Simulation summary

With r2SCAN, we obtain for ThTeO₅ (space group #15) an electrons per atom (filled shells, Th 6d) of 1.3, a band centre from the valence band top (filled shells, Th 6d) of -3.05 eV, an electrons per atom (filled shells, Th 5f) of 0.6, a band centre from the valence band top (filled shells, Th 5f) of -2.00 eV, an electrons per atom (filled shells, Te 5s) of 0.7 and a band centre from the valence band top (filled shells, Te 5s) of -9.60 eV. Calculations on V₆GeP (space group #200) with r2SCAN yield a nearest neighbours (V–V) of 2.26 Å, a nearest neighbours (V–P) of 2.59 Å and a nearest neighbours (V–Ge) of 2.63 Å. Calculations on AlBr₂Cl (space group #38) with r2SCAN+rVV10 yield a mean Bader charge (Al) of 2.41 e, a mean Bader charge (Br) of -0.78 e and a mean Bader charge (Cl) of -0.84 e. With r2SCAN, we obtain for Fe4AuAl5 (space group P4/mmm) a states at the Fermi level of 0.41 per eV per atom. With r2SCAN, we obtain for BaCuCr₂O₈ (space group #2) an elastic constant (C11) of 132 GPa, an elastic constant (C12) of 33.9 GPa, an elastic constant (C13) of 41.5 GPa, an elastic constant (C22) of 85.4 GPa, an elastic constant (C23) of 32.7 GPa and an elastic constant (C33) of 61.8 GPa. Calculations on Ba2PaNpO6 (space group Fm-3m) with r2SCAN yield a states at Fermi level with spin-orbit coupling of 0.70 per eV per atom. Calculations on V₅MoSb₂ (space group #115) with r2SCAN yield a plasma frequency of 2.85 eV, a rms Fermi velocity of 3.08 ×10⁵ m/s, a resistivity times mean free path of 19.2 ×10⁻¹⁶ Ω m², a lowest plasma frequency of 2.74 eV, a highest plasma frequency of 3.06 eV and a resistivity times mean free path along best axis of 16.9 ×10⁻¹⁶ Ω m². Calculations on Cr2TiO8 (space group C2/c) with r2SCAN+rVV10 yield a bulk over shear modulus of 1.47, a longitudinal sound speed of 3.21 km/s, a transverse sound speed of 1.92 km/s, a mean sound speed of 2.12 km/s, a Debye temperature of 264 K and a minimum lattice thermal conductivity of 0.68 W/(m K). Calculations on Y₃Co₂B₂N₃ (space group #139) with r2SCAN yield an interband ε2 (3 eV) of 8.4 and an interband ε2 (5 eV) of 4.8. Calculations on Mg5Zn2 (space group C2/c) with r2SCAN yield an absorption of a small sphere in water (400 to 700 nm) of 7.1 μm²/μm³ and an absorption of a small sphere in water (700 to 1350 nm) of 1.8 μm²/μm³. With r2SCAN, we obtain for Ba₃Cu₃Sc₄O₁₂ (space group #140) a mean electron mass of 2.90 electron masses. With r2SCAN, we obtain for YPdSn (space group #62) a field gradient Vzz (Y) of -0.98 ×10²¹ V/m², a field gradient's asymmetry (Y) of 0.63, a field gradient Vzz (Pd) of 4.60 ×10²¹ V/m², a field gradient's asymmetry (Pd) of 0.29, a quadrupole coupling size (Pd) of 73.4 MHz and a highest NQR line (Pd) of 21.7 MHz. With r2SCAN, we obtain for Li₂TlTaS₄ (space group #121) an electron mass (in the ab plane) of 0.96 m_e and an electron mass (along c) of 1.4 m_e. Calculations on Ca2ScS3 (space group P-3m1) with r2SCAN yield a mean Bader charge (Ca) of 1.47 e, a mean Bader charge (Sc) of 1.70 e and a mean Bader charge (S) of -1.55 e. With r2SCAN, we obtain for NiPd2Cu6 (space group C2/m) a nearest neighbours (Cu–Cu) of 2.51 Å and a nearest neighbours (Ni–Pd) of 2.56 Å. With r2SCAN+rVV10, we obtain for Ba3Si2P4 (space group C2/c) an elastic constant (C11) of 109 GPa, an elastic constant (C12) of 41.0 GPa, an elastic constant (C13) of 25.2 GPa, an elastic constant (C22) of 94.9 GPa, an elastic constant (C23) of 46.2 GPa and an elastic constant (C33) of 61.2 GPa.